Calculated properties

Within r2SCAN ΔSCF on r2SCAN+rVV10 geometries, a C atom (bonded to H and 2 C) of intact adsorbed hexafluoroacetylacetone (enol) on fluorinated (001) surface of monoclinic HfO₂ with a bridging F coverage of 7.6 nm⁻² (areal coverage of 0.95 per square nanometer) (remark: its lab check passed, but had no case like this; one of several forms of this termination; the surface is metastable, as it has a lower form; at best metastable, as a reacted form is lower) is found to have a BE(C 1s) relative to E_vac of the surface prior to adsorption (single-line experimental calibration) of 290.04 eV.

An O atom (bonded to 2 Ga and 1 Zn at 1.82 to 2.09 Å) in amorphous oxide of Ga and Zn in the atomic ratio 5:1 (defect-free quenched configuration #6) was studied in LAK on r2SCAN geometries (remark: such values missed their lab check; a learned potential made the glass), where its nuclear quadrupole coupling constant C_Q of ¹⁷O equals 5.41 MHz.

Within hybrid DFT (HSE06), a near-interface H interstitial at coherently strained Al₀.₂₅Ga₀.₇₅As on GaAs(001) (GaAs side of interface 1 at 0.1 Å, 1 As + 1 Ga bonded (q = +1) and 1 Ga bonded (q = -1)) (remark: one site in one model; this method missed its lab check) is found to have an energy of the +1/-1 transition level relative to the valence-band edge of GaAs of 0.80 eV, a (+1/-1) charge transition level below the CBM of GaAs of 0.45 eV, an energy of the +1/-1 transition level relative to the valence-band edge of Al₀.₂₅Ga₀.₇₅As of 0.93 eV and a (+1/-1) charge transition level below the CBM of Al₀.₂₅Ga₀.₇₅As of 0.64 eV.

Within DD-RSH-CAM, the sodium interstitial (Naᵢ) in ordered In₀.₂₅Al₀.₇₅As (space group P4̄3m) (alloy with an ordered atomic arrangement) (remark: a lower state may be missing; this method missed its lab check) is found to have a highest stable charge state of 1 e and a minimum stable charge q_min of 0.00 e.

outward hopping of atomic F at the Mo(100) facet (1.3 × 10¹⁴ F atoms/cm², migration from the most favorable site 2.15–4.3 Å deep to the most favorable one no deeper than 2.15 Å) was studied in rev-vdW-DF2 + harmonic transition-state theory (remark: not checked against measurements), where its lg(k/s⁻¹) at 200 °C equals 9.8, its lg(k/s⁻¹) at 300 °C equals 10.4 and its lg(k/s⁻¹) at 400 °C equals 10.8.

Within PBEsol ΔSCF on r2SCAN+rVV10 geometries, a surface Ni atom (bonded to 2 H and 9 Ni; 0.1 Å above the adsorbate-free surface's top heavy atom) beside the adsorbed product of the step H2 → H* + H* (H2 dissociates at a bond to H) on clean Ni(111) surface (areal coverage of 1.20 per square nanometer) (remark: its calibration, in a metal, may not carry over; the product may have lower forms; about the mean of a spin-split line) is found to have a Ni 2p3/2 binding energy (referenced to the Fermi level, calibrated to one measured line) of 852.06 eV.

Within PBEsol ΔSCF on HSE06 geometries, a Hf atom (bonded to 6 O at 2.04 to 2.21 Å; 2.1 Å from the defect's centre; 4.0 Å into the orthorhombic Hf0.5Zr0.5O2 from the interface) at an O vacancy (charge 0; 4.5 Å into the orthorhombic Hf0.5Zr0.5O2 from the interface) in a stack of interface model of orthorhombic Hf₀.₅Zr₀.₅O₂(100) on a-SiO₂ (remark: atoms' shifts narrowly missed their lab check; one small model of the interface; the alloy is an ordered stand-in; the frozen core made Hf's shifts 21% too large in test molecules) is found to have a Hf 4f core-level shift relative to the same atom in the defect-free structure of -0.46 eV, a Hf 4f initial-state shift referenced to the same atom without the defect of -0.06 eV and a final-state component of the Hf 4f CLS vs. the same atom in the defect-free cell of -0.40 eV.

Within DFT (r2SCAN), Cl-doped ZnTe (F-43m, 2.8×10²⁰ cm⁻³, 1.56% of Te sites substituted) (ordered neutral dopants, r2SCAN+rVV10 lattice parameters of the pristine host, spin-orbit coupling neglected) (remark: the same calculation in HSE06 missed its lab check) is found to have a calculated change in the gap between the host-like VBM and CBM on doping of -0.180 eV.

Within LAK on r2SCAN geometries, an In atom (bonded to 5 O at 2.08 to 2.16 Å) in amorphous In-Ga oxide (In:Ga = 1:5) (defect-free, quenched sample 6) (remark: such values missed their lab check, which had only other elements; a learned potential made the glass) is found to have a ¹¹⁵In NMR quadrupolar coupling parameter C_Q of 290 MHz.

AlHI₂_ads → AlI₂_ads + H_ads on aluminum-terminated NiAl(100) was studied in harmonic transition-state theory on rev-vdW-DF2 (remark: this method missed its lab check on barriers; an adsorbate has partly split), where its log10 of the reverse rate coefficient in s⁻¹ per surface site at 300 °C, for unit coverages of the reacting species equals 8.2.

The recoil ejection of Ga(OH) from the surface of GaAs(110), with one OH on each top Ga and one H on each top As (kick along the outward normal to the group Ga(OH) as a whole, which has 3 Ga-As bonds to the surface and whose Ga lies 1.94 Å below the highest atom, 1.35 nm² cell at 0 K, one trajectory after a recoil of 6.641 eV) was studied in r2SCAN molecular dynamics (remark: may be off, as the trajectory didn't conserve energy well), where its restoring force on the Ga(OH) group at t = 167.8 fs equals 0.38 eV/Å and its restoring force on the Ga(OH) group at t = 232.3 fs equals 0.01 eV/Å.

the reaction Hf(NH2)CpCl* → Hf(NH2)Cl* + (Cp)* on Hf/N-terminated HfN(100) was studied in rev-vdW-DF2 (remark: a much lower path may exist), where its dTS(Hf-C), breaking bond equals 2.65 angstrom, its magnitude of the imaginary frequency at the transition state in the rigid-slab approximation equals 46 cm^-1, its total net Bader charge of the adsorbed species in the TS geometry equals -0.68 e and its zero-point energy correction to the forward activation energy equals -0.06 eV.

nonpolar orthorhombic Pbcn HfO₂ co-doped with 3.12% La on the cation sublattice and 1.56% H on the anion sublattice (fully relaxed, single Hf₃₁LaO₆₃H SQS) was studied in DFT (PBEsol) (remark: not checked against measurements), where its smallest of the three pseudocubic lattice parameters equals 4.932 angstrom, its second-longest pseudocubic lattice parameter equals 5.206 angstrom and its largest of the three pseudocubic cell lengths equals 5.707 angstrom.

The reaction Si-O + HBr → Si-Br + H-O of one molecule with one Si-O bond in amorphous Si4O5N2 (at one 1.64 Å bond picked as typical, with the attacked Si bonded to 3 O and 1 N, and the leaving O to 2 Si at an angle of 117° to the bond) was studied in r2SCAN+rVV10 (remark: barely checked against measurements; a learned potential made the glass; probably about 0.2 eV too low, to judge by coupled cluster on molecules), where its ETS (vs. free gas + empty glass) equals 2.36 eV and its activation energy relative to the molecule's lowest-energy state next to the bond equals 1.03 eV.

Within DFT (r2SCAN), an O atom (neighbours Ga at 1.95 Å (which has 4 O), In at 2.09 Å (4 O), In at 2.26 Å (5 O), In at 2.43 Å (6 O); 2.96 Å from the defect) at an O vacancy holding one H (charge +1; as H on metal; the missing O was bonded to 2 In and 2 Ga; nearest metals Ga at 1.9 Å, In at 2.3 Å, Ga at 2.5 Å, In at 2.8 Å and Ga at 3.6 Å) in amorphous In-Ga-Zn oxide (In:Ga:Zn = 2:3:1) (remark: such values missed their lab check; a learned potential made the glass) is found to have a nuclear quadrupole coupling constant C_Q of ¹⁷O of 3.29 MHz and a quadrupole asymmetry parameter η of 0.65.

Si on Zr's site next to a vacancy of O in monoclinic ZrO2 (space group P21/c) (charge +1, spin 1/2, on the O site with 3 Zr at a mean 2.09 Å, about C1 symmetry, nucleus: Zr with 6 O at 2.03 to 2.29 Å, with the most spin) was studied in DD-PBE0 on HSE06 geometries (remark: hardly checked against measurements for such a metal; this charge is never the stable one; much of the isotropic part may be the PAW potential's error; the isotropic part is numerically unsure by about 3 MHz; the orbital term is left out, and may be large; the isotropic part lacks core polarization), where its isotropic ⁹¹Zr HFCC equals -117 MHz.

A Hf atom (in Cl3Hf; bonded to 3 Cl, and to C of the surface) of the adsorbed product of the step C-H* + HfCl4 → C-HfCl3* + HCl on H-terminated diamond(111) surface, one H atom per outermost C atom (areal coverage of 1.14 per square nanometer) was studied in r2SCAN ΔSCF on r2SCAN+rVV10 geometries (remark: its lab check passed, but had no case like this; its calibration, in a metal, may not carry over; the product may have lower forms; less sure, as electrons probably drifted into a level that the hole pulls down; less sure for a transition metal in a compound), where its BE(Hf 4f7/2) relative to E_vac of the surface prior to adsorption (single-line experimental calibration) equals 21.52 eV.

Within hybrid DFT (HSE06), N on O's site next to a vacancy of O in hexagonal La2O3 (space group P-3m1) (charge 0, spin 1/2, on the O site with 6 La at a mean 2.73 Å and the O site with 4 La at a mean 2.39 Å, about Cs symmetry, nucleus: La with 6 O at 2.30 to 2.71 Å, 3.91 Å from the atom with the most spin, mean of 2 alike) (remark: the isotropic part lacks core polarization) is found to have a lanthanum-139 principal hyperfine constant closest to zero of 115 MHz, an intermediate-magnitude principal value of the ¹³⁹La hyperfine tensor of 116 MHz and an eigenvalue of the ¹³⁹La hyperfine interaction tensor with the largest absolute value of 185 MHz.

Within r2SCAN+rVV10//rev-vdW-DF2, the reaction Pt(acac)2(g) + 3/2 SiH4(g) → Pt(s) + 3/2 SiH3OC(CH3)(CHC(CH3)(O))(g) + 1/2 CH3C(CH2)OH(g) + 1/4 C2H4(g) + 1/2 HCHO(g) (acac: acetylacetonate) (remark: this method missed its lab check, putting depositions too far uphill) is found to have an electronic contribution to the reaction energy of -1.17 eV, a reaction free energy at 200 °C with each gas at 1 bar of -1.54 eV, a reaction free energy at 300 °C with each gas at 1 bar of -1.63 eV and a reaction free energy at 400 °C with each gas at 1 bar of -1.72 eV.

Within r2SCAN ΔSCF on r2SCAN+rVV10 geometries, a Cl atom (bonded to 2 Ga of the surface) of reacted SiMe3Cl (split into C3H9Si (on O) and Cl (on Ga)) on bare β-Ga2O3(010) (coverage 0.73 per nm²) (remark: not checked against measurements; the surface is metastable, as it has a lower form; other products may be lower) is found to have a Cl 2p3/2 binding energy shift relative to Cl bonded to Si in gas-phase trimethylchlorosilane of 0.04 eV, an initial-state part of the Cl 2p3/2 shift (relative to Cl bonded to Si in gaseous SiMe3Cl) of 1.68 eV and a final-state (screening) part of the Cl 2p3/2 shift (relative to Cl bonded to Si in gaseous SiMe3Cl) of -1.64 eV.

the noncentrosymmetric orthorhombic Pca2₁ polymorph of Hf₀.₅Zr₀.₅O₂ (ε = -2% (biaxial), (101) film, Hf₁₆Zr₁₆O₆₄ SQS supercell, uniform P reversal, oxygen moving across the cation planes via a Pbcm structure) was studied in r2SCAN+rVV10, where its average displacement of the anions with respect to the cations equals 0.661 angstrom and its effective charge of an anion over its travel equals -2.02 e.

Within DFT (PBEsol), the band of the symmetric B-Cl stretch of Cl bonded to B (mixed with the Si-B stretch of B bonded to two Cl and Si; motion of the slab's own bonds; the lower in wavenumber of 2 such; one mode per cell) at the reacting site after the step Si-H* + BCl3 → Si-BCl2* + HCl on H-terminated Si(100)-(2×1) (one H per dimer atom) (cell area 1.2 nm²) (remark: not checked against measurements; the product may have lower forms; less sure, as it couples to atoms that were held; rough, from few k-points) is found to have an infrared intensity per cell, sum of the two in-plane polarizations of 3.1 km/mol.

Within HSE06 + a hydrogenic model with r2SCAN's band mass, zinc-site erbium (ErZn) in zinc-blende SZn (remark: the host's gap may be too narrow; this method missed its lab check; 4f levels left out) is found to have an ε(0/1+) − Ev of 3.34 eV and an Ec − ε(0/1+) of 0.04 eV.

An O vacancy (charge 0; 2.7 Å into the amorphous SiO2 from the interface at the N face (000-1) of GaN; nearest its centre are Si at 0.9 Å, Si at 1.7 Å and O at 1.8 Å) in a stack of polar-oriented GaN with SiO₂ overlayers was studied in PBEsol on HSE06 geometries (remark: atoms' shifts narrowly missed their lab check; one small model of the interface), where its defect-induced initial-state O 1s CLS of a single atom at 2.6 Å from the centre of the defect equals 0.19 eV, its mean initial-state O 1s core-level shift (CLS) in binding energy due to the defect for 2 atoms at 2.8 Å from its centre equals 0.21 eV, its defect-induced initial-state O 1s CLS of a single atom at 3.1 Å from the centre of the defect equals 0.07 eV, its defect-induced initial-state Si 2p CLS of a single atom at 3.2 Å from the centre of the defect equals 0.92 eV, its defect-induced initial-state Ga 2p CLS of a single atom at 3.2 Å from the centre of the defect equals 0.17 eV and its defect-induced initial-state Si 2p CLS of a single atom at 3.3 Å from the centre of the defect equals 0.19 eV.

Within r2SCAN+rVV10 on rev-vdW-DF2 geometries, an ordered monolayer of the alcohol C10H5F17O (R-OH → RO* + H*, R = 1H,1H,2H,2H-perfluorodecyl, H* on a surface anion) on bare wurtzite ZnO(10-10) (remark: not checked against measurements; a small difference, which magnifies errors; at one density or more, protons moved, so the layer isn't quite the equation's product) is found to have an energy change per molecule added on taking the packing density from 1.99 to 2.39 per nm² (negative if energy is released) of -1.7 eV and an energy change per molecule added on taking the packing density from 2.39 to 2.98 per nm² (negative if energy is released) of -2.2 eV.

Within DD-PBE0, one added water molecule (whole or as two hydroxyls) in amorphous Ga-Zn oxide (Ga:Zn = 2:1) (Fermi level at the conduction band minimum, against water vapour) (remark: a learned potential made the glass; not checked against measurements, and a related check on crystals missed; without dispersion) is found to have a site-to-site standard deviation of the formation energy at void-adjacent sites for the dissociated form (two OH), q = 0 of 0.37 eV and a std. dev. of E_form over void-side sites for the whole molecule at q = 0 of 0.13 eV.

Within HSE06 (relaxed in HSE06) + transition-state theory with r2SCAN prefactors, H_i defect in amorphous In-Ga oxide, cation ratio In:Ga = 1:1 (averaged over sites) (remark: a learned potential made the glass; not checked against measurements; leaves out hops that are too fast for the theory, which lowers the mean) is found to have a log10 of the proton hop rate (s⁻¹) to another O, lowest-barrier hop, charge state +1, 400 °C of 8.0.

Within HSE06-D3(BJ)//r2SCAN+rVV10 with a ωB97M-V cluster correction, the reaction O-GeF3* + H2O → O-GeF2(OH)* + HF (co-reactant's ligand exchange; following O-H* + GeF4 → O-GeF3* + HF; the grafted Ge is bonded to one O of the surface) on (101) face of α-cristobalite (SiO₂) bearing 4.9 single silanols (≡Si–OH) per square nanometre (1.63 nm² supercell) (remark: r2SCAN+rVV10 missed its lab check on barriers; a higher saddle may lie on the way) is found to have an energy barrier relative to the adsorbed reactants of 0.50 eV, an ETS relative to the separated reactants of -0.22 eV, a backward activation energy from the adsorbed product complex of 0.44 eV and an overall energy barrier including desorption (largest rise from any state to a subsequent one) of 0.68 eV.

Yttrium-site erbium (ErY) in trigonal FOY (at the chemical-potential limit giving the lowest formation energy, Δμ(Er) = -8.12 eV, Δμ(Y) = -8.27 eV (elemental references)) was studied in r2SCAN with HSE06 band edges (remark: the guest's 4f shell is frozen; not checked against measurements), where its E_f(q = 0, EF = E_VBM) equals 0.01 eV, its E_f(q = -1, EF = E_VBM) equals 6.26 eV, its E_f(q = -2, EF = E_VBM) equals 12.61 eV and its midgap formation energy equals 0.01 eV.

Within r2SCAN ΔSCF on r2SCAN+rVV10 geometries, an S atom (bonded to H and C, and to Al of the surface; donating an H bond to F) of intact adsorbed EtSH on AlN(0001) surface with three F atoms per four surface Al atoms (areal coverage of 1.00 per square nanometer) (remark: its lab check passed, but had no case like this; the slab has an unscreened polarization field; the slab's own field lowers the top's lines by roughly 0.55 eV against the substrate's; a bond of the surface opens) is found to have a BE(S 2p3/2) relative to E_vac of the surface prior to adsorption (single-line experimental calibration) of 169.90 eV.

zinc blende AlN with Ga on 4.17% of the cation sites and Y on 4.17% of the cation sites (stress-free, one quasi-random Al44Ga2Y2N48 cell) was studied in DFT (r2SCAN) (remark: not checked against measurements), where its energy above the wurtzite phase equals 51.6 meV per formula unit.

Within r2SCAN+rVV10, Hf₀.₂₅Zr₀.₇₅O₂ (polar orthorhombic Pca2₁) doped with Ca on 6.25% of the cation sublattice and charge-balanced by vacancies on 3.12% of O sites (fully relaxed, single Zr₂₃Hf₇Ca₂O₆₂ SQS) (remark: not checked against measurements) is found to have a lattice parameter a of 5.267 angstrom, a cell parameter b of 5.055 angstrom and a lattice constant c of 5.114 angstrom.